Computed values

Formula  Space group  Functional  Result  lab value
tetragonal Cd₂AsI  I-42d, tetragonal  r2SCAN  crystal density 5.20 g/cm^3; decomposition energy (negative if stable) 0 meV per atom; E_coh 1.96 eV/atom  -
hexagonal YZnSi  P6₃/mmc, hexagonal  r2SCAN  crystal density 5.17 g/cm^3; decomposition energy (negative if stable) 8 meV per atom; E_coh 4.14 eV/atom; total density of states (TDOS) at EF 0.44 per eV per atom  -
orthorhombic ScAlN₂  Pmc2₁, orthorhombic  r2SCAN  crystal density 3.42 g/cm^3; decomposition energy (negative if stable) 197 meV per atom; E_coh 6.01 eV/atom  -
B1 CaTe  -  r2SCAN  crystal density 4.29 g/cm^3; decomposition energy (negative if stable) -1006 meV per atom; E_coh 4.10 eV/atom  density 4.33 g/cm³ (B1), cohesive energy 662 kJ/mol (heats of formation)
tetragonal In₄AsP₃  I-42m, tetragonal  r2SCAN+rVV10  crystal density 4.98 g/cm^3; decomposition energy (negative if stable) 2 meV per atom; E_coh 3.39 eV/atom  -
rhombohedral Y₄Ti₃SnO₁₄  R-3m, rhombohedral  r2SCAN  crystal density 5.31 g/cm^3; decomposition energy (negative if stable) 10 meV per atom; E_coh 6.79 eV/atom  -
hexagonal SrAs₂O₆  P6₃/mcm, hexagonal  r2SCAN+rVV10  crystal density 4.99 g/cm^3; decomposition energy (negative if stable) -99 meV per atom; E_coh 4.79 eV/atom  -
orthorhombic La₂PdCu₃  Imm2, orthorhombic  r2SCAN  crystal density 7.54 g/cm^3; decomposition energy (negative if stable) 12 meV per atom; E_coh 4.32 eV/atom; total density of states (TDOS) at EF 0.75 per eV per atom  -